{"compound": "Ti2CoPd2Si4", "space_group": "P-3m1", "system": "on the lattice of Ti2CoNi2Si4", "method": "DFT (LDA)", "density of states within about 0.2 eV of the Fermi energy [states/eV per atom]": 0.520}
{"compound": "Cu2ZnSnO4", "space_group": "P-1", "system": "C2/m order", "method": "DFT-HSE06", "length of lattice vector a [Å]": 3.172, "lattice constant b [Å]": 5.506, "cell parameter along the c axis [Å]": 6.074, "ρ [g/cm³]": 6.177, "mean NN distance [Å]": 1.904}
{"compound": "Zn3HgSe4", "space_group": "Pmm2, orthorhombic", "system": "Pm order", "method": "PBE0", "calculated band gap [eV]": 2.2}
{"compound": "Hf3SSeTe4", "space_group": "P3m1, trigonal", "system": "+1.6% biaxial strain in the (0001) plane", "method": "vdW-DF-cx", "density of states within about 0.2 eV of the Fermi energy [states/eV per atom]": 0.166}
{"compound": "Mn4NiAl5", "space_group": "P4/mmm", "method": "PET-OMat-S (machine-learned potential)", "average volume per atom [Å³ per atom]": 13}
{"compound": "Ca2RuO4", "space_group": "Cmce, orthorhombic", "system": "at 4 GPa", "method": "DFT-r2SCAN", "longest O bond length in the first coordination shell [Å]": 2.252, "relative volume variation [%]": -2.419}
{"compound": "TaNbCo4", "space_group": "P-3m1, trigonal", "method": "DFT-PBEsol", "enthalpy of formation [eV/atom]": -0.2}
{"compound": "Ca2Cu2AsSb", "space_group": "P-6m2, hexagonal", "method": "DFT-r2SCAN", "length of lattice vector a [Å]": 4.310, "cell parameter along the c axis [Å]": 8.102, "ρ [g/cm³]": 5.147, "mean NN distance [Å]": 2.711}
{"compound": "CrFe5Tl2", "space_group": "I4/mmm, tetragonal", "method": "DFT-PBEsol", "enthalpy of formation [eV/atom]": 0.4}
{"compound": "Mg4HgPbSe4Te2", "space_group": "Cm", "system": "+1.5% biaxial strain in the (010) plane", "method": "DFT-HSE06", "longest Te bond length in the first coordination shell [Å]": 3.154, "ε⊥ (normal to the (010) plane) [%]": -1.678}
{"compound": "Os3Ge", "space_group": "P63/mmc", "method": "PBEsol+SOC", "density of states within about 0.2 eV of the Fermi energy [states/eV per atom]": 1.133}
{"compound": "NiAu2", "space_group": "C2/m", "method": "DFT-PBEsol", "polycrystalline P-wave velocity [km s⁻¹]": 3.759, "transverse sound velocity vt of the polycrystalline aggregate [km s⁻¹]": 1.550, "θD from elastic constants [K]": 212.7}